AgPbInS3 [Cm]
functional: MS2
remark: doubtful: it includes the strain energy of another functional's geometry
E$_f$: -0.38 eV/atom

SnSb$_4$Se$_7$ [P$\bar{3}$m1]
functional: LDA
remark: doubtful: it includes the strain energy of another functional's geometry
E$_f$: -0.27 eV/atom

CdMg$_3$S$_2$Te$_2$ [Pm]
functional: r²SCAN
E$_f$: -1.12 eV/atom

SrV2PdSe8 [P-3]
functional: r²SCAN
E$_f$: -0.70 eV/atom

potassium lutetium niobium oxide (KLu$_2$NbO$_6$) [R3]
functional: r2SCAN+D3(BJ)-ATM
remark: doubtful: it includes the strain energy of another functional's geometry
E$_f$: -3.27 eV/atom

BiGaWO6 [P312]
functional: PBEsol
E$_f$: -1.86 eV/atom

In$_2$Ga$_2$S$_2$TeSe [Pm]
functional: PBEsol
E$_f$: -0.43 eV/atom

magnesium oxide (MgO) [Pm$\bar{3}$m]
functional: RPA@r2SCAN
E$_f$: -2.26 eV/atom
lab value: MgO (Fm-3m): formation enthalpy -601.6 kJ/mol

ordered HfS$_{0.25}$Se$_{1.75}$ [P3m1]
functional: HSE06+D3(BJ)
remark: doubtful: it includes the strain energy of another functional's geometry
E$_f$: -1.57 eV/atom

strontium ruthenium oxide (SrRu$_2$O$_6$) [P$\bar{3}$1m]
functional: HSE06
E$_f$: -1.33 eV/atom

aluminum tantalum oxide (AlTaO$_4$) [C2/m]
functional: vdW-DF
remark: doubtful: it includes the strain energy of another functional's geometry
E$_f$: -3.12 eV/atom

CaPdAs$_2$O$_6$ [R3]
functional: r²SCAN
E$_f$: -1.33 eV/atom

Si$_3$Ge$_2$C [Imm2]
functional: r²SCAN
E$_f$: 0.15 eV/atom

strontium vanadium fluoride (SrVF$_6$) [R$\bar{3}$m]
functional: r2SCAN-L
E$_f$: -3.44 eV/atom

Ca$_3$Hf$_3$Sb$_2$P$_4$ [P$\bar{1}$]
functional: WC
E$_f$: -1.12 eV/atom

ZnSiN$_2$ [R$\bar{3}$m]
functional: WC
remark: doubtful: it includes the strain energy of another functional's geometry
E$_f$: -0.45 eV/atom

In$_4$Al$_3$P$_6$As [Cm]
functional: r2SCAN+D3(BJ)-ATM
remark: doubtful: it includes the strain energy of another functional's geometry
E$_f$: -0.51 eV/atom

BaMgPd2Zn2 [P-3m1]
functional: HSE06
E$_f$: -0.60 eV/atom

Hf2Ti3N4 [P-3m1]
functional: vdW-DF-cx
remark: doubtful: it includes the strain energy of another functional's geometry
E$_f$: -1.99 eV/atom

B$_5$N$_3$As$_2$ [Imm2]
functional: r²SCAN
E$_f$: -0.27 eV/atom

RhAsSe [P2$_1$3]
functional: MS-B86bl
E$_f$: -0.59 eV/atom

cadmium mercury zinc telluride (CdHg$_2$ZnTe$_4$) [Amm2]
functional: PET-OMat-S (machine-learned potential)
E$_f$: -0.30 eV/atom

tin oxide (Sn$_3$O$_4$) [P2$_1$/c]
functional: optB86b-vdW
remark: doubtful: it includes the strain energy of another functional's geometry
E$_f$: -1.63 eV/atom

Cd4AsPAt2 [I-4]
functional: r2SCAN-L
E$_f$: -0.40 eV/atom

GaAlTe3 [R3c]
functional: r²SCAN
E$_f$: -0.29 eV/atom

Sr$_2$OS [R$\bar{3}$m]
functional: LDA
remark: doubtful: it includes the strain energy of another functional's geometry
E$_f$: -2.57 eV/atom

CaTiIr2Ge [I-4m2]
functional: optB88-vdW
E$_f$: -0.68 eV/atom

magnesium platinum sulfide (MgPt$_3$S$_8$) [R$\bar{3}$m]
functional: PBEsol
remark: doubtful: it includes the strain energy of another functional's geometry
E$_f$: -0.42 eV/atom

Mo$_2$CrS$_2$Se$_4$ [P3m1]
functional: rSCAN
remark: not the ground state; doubtful: it includes the strain energy of another functional's geometry
E$_f$: -0.67 eV/atom

intermetallic MnRhPtAl [F$\bar{4}$3m]
functional: HSE06
E$_f$: -1.04 eV/atom

ordered Ta$_{0.5}$Nb$_{2.5}$Ru [I4/mmm]
functional: PET-OMat-S (machine-learned potential)
E$_f$: -0.18 eV/atom

Ti3Ge [I4/mmm]
functional: r²SCAN
E$_f$: -0.43 eV/atom